Computed values

Formula  Symmetry  System  Functional  Remark  Result
thermal atomic layer deposition of TiSi2 from TiF4 and then SiH4 on the silicon-terminated C54-TiSi2(111) surface  -  doses: 10 Pa for 2 s then 100 Pa for 10 s, with 5 s purges  a mean-field microkinetic model on r2SCAN+rVV10//rev-vdW-DF2 (worse than guessing on published processes)  this model missed its lab check; some by-products' volatility is assumed; saturation is unsure, as dense layers rebuild the surface; a dose's limit may be the assumed depth at some temperatures; near this end, the outcome rests on a by-product's vapour pressure, which is very unsure  upper edge of the ALD window within the scanned range of 50 to 400 °C 400 °C
TiO2 in the rutile structure  -  (001) film strained 25% of the way to the lattice of IrO2, space group P42/mnm, the ideal rutile cell's axes a ≤ b, single domain at 0 K and fixed strain  DFT (LDA)  the same calculation in r2SCAN+rVV10 missed its lab check; functionals disagree over twofold along one direction; undoped rutile TiO2 comes out much too soft  average static dielectric constant 208; through-thickness static relative permittivity 281; total (electronic + ionic) dielectric constant along a 171; static relative permittivity along the b axis 171; c-axis static dielectric constant 281
SnLuLi  P63mc, No. 186  r2SCAN structure  LAK + Boltzmann transport with a constant relaxation time  the same calculation in r2SCAN missed its lab check on Hall coefficients for a constant mean free path; a component's sign depends on the scattering that is assumed  ordinary Hall effect (OHE) coefficient in a weak a-axis magnetic field at 295 K (negative for electrons) 1.25 ×10⁻¹⁰ m³/C; low-field ordinary Hall coeff. (295 K, B ∥ c, n-type negative) 13.1 ×10⁻¹⁰ m³/C; ordinary ⟨RH⟩ (295 K, B → 0, orientation average) 5.20 ×10⁻¹⁰ m³/C
amorphous SiO2 with free OH (rearranged, 2.8 HCl adsorbed per nm²)  -  reaction HCl(g) → HCl(surface, split or whole), 1.45 nm² cell  RPBE//r2SCAN+rVV10  not checked against measurements; a rebuilt layer, which a real surface needn't reach; its edge-sharing tetrahedra may be unusually reactive; one patch of a glass that a learned potential made  ΔEr averaged over coverage from 0 to this value -0.67 eV; incremental reaction energy, averaged from 1.4 per nm² up to this coverage -0.47 eV
the aqueous cleavage of the Ga-Sb bond of Ga(OH)2(H2O)-SbH2 (a cluster model of GaSb) by OH⁻  -  3 further explicit waters, etchant at 1 mol/L, hydrolysis  LC-ωPBE-D3(BJ)/SMD//B3LYP-D4  this method missed its lab check; the metal has fewer neighbors than in many solids, so may react far more easily than its film; the metal may hold too few waters; ωB97M-V's barriers on metals are below measured ones  ΔG‡ at 25 °C (maximum rise in G from the reactants or any prior minimum) 78.7 kJ mol⁻¹; per-bond log10 TST rate (rate in s⁻¹) for 1 M etchant at T = 25 °C -1.0
amorphous HfO2 with 6.7 OH per nm²  -  reaction O-H* + Hf(NMe2)4 → O-Hf(NMe2)3* + HNMe2 (Hf(NMe2)4 = tetrakis(dimethylamido)hafnium) at a full inhibitor layer of trichloro(propyl)silane (bound by Si(nPr)Cl3 + H* → SiC3H7Cl2* + HCl; 2.5 per nm²), 1.19 nm² cell  ωB97M-V//r2SCAN+rVV10  not checked against measurements; a surface atom is drawn up, over an unknown barrier; one patch of a glass that a learned potential made; other bonds change too  E(adsorbed products) − E(separated reactants) -1.22 eV
pseudomorphic Ni on Mo(110)  -  -  RPBE  the same calculation in r2SCAN+rVV10 missed its lab check on wetting  wetting energy per atom for monolayer 1 (relative to unstrained bulk metal, negative if wetting is favorable) -0.31 eV; differential formation energy per atom of monolayer 2 (reference: unstrained bulk metal) 0.40 eV; differential formation energy per atom of monolayer 3 (reference: unstrained bulk metal) 0.25 eV; first-monolayer wetting energy per unit area relative to the bulk metal (negative = wetting) -0.70 J m-2; per-atom atomization energy of the first adsorbed monolayer, to free atoms and the bare substrate 4.45 eV; subsurface burial energy of the first monolayer, per atom (negative if burial is favored) 0.72 eV
4H-SiC  P63mc  Pd on C's site, on the 2b site with 4 Si neighbours at a mean 1.88 Å  DD-RSH-CAM  -  d_min(Pd–Si), q = +1 2.24 Å; Pd off-site displacement, q = +1 0.43 Å; d_min(Pd–Si), q = 0 2.25 Å; Pd off-site displacement, q = 0 0.49 Å; d_min(Pd–Si), q = -1 2.25 Å; Pd off-site displacement, q = -1 0.46 Å
third transition state in the aqueous cleavage of the Si-O bond of Si(OH)F2-OSiH3 (a cluster model of SiO2) by F⁻ with NH4⁺  -  3 further explicit waters, etchant at 1 mol/L, its parts already together, associative path; at this point: 3 H transfers  ωB97M-V/SMD//B3LYP-D4  -  Si–O(leaving group) Wiberg bond index 0.47; charge of the central Si in Knizia's intrinsic atomic orbital scheme 1.91 e; leaving-oxygen IAO charge -0.99 e
1T-HfS2  -  B interstitial defect (B_{i}), with the pure elements as reservoirs  rev-vdW-DF2 with HSE06 band edges  a lower state may be missing; the guest may have taken a host atom's site; not converged with the cell's size; not checked against measurements  defect formation energy E^f for a mid-gap Fermi level 1.15 eV; energetically most favorable charge state, Fermi level halfway between VBM and CBM 3 e
RuAl(110) (clean surface)  -  O atom (in CO; bonded to C) of reacted COS (split into CO (on Ru) and S (on Al and Ru)), coverage 1.00 per nm²  r2SCAN+rVV10  other products may be lower  internuclear distance of the oxygen-carbon bond 1.15 Å; vertical distance above the highest heavy atom of the adsorbate-free surface 3.1 Å
tetragonal (P42/nmc) Hf0.5Zr0.5O2 with Ti on 6.25% of the cation sites  -  clamped to the polar phase's (001) plane at -1% biaxial strain, in its own lowest orientation, one quasi-random Hf15Zr15Ti2O64 cell  DFT (LDA)  not checked against measurements  average ion-clamped dielectric constant ε∞ 5.49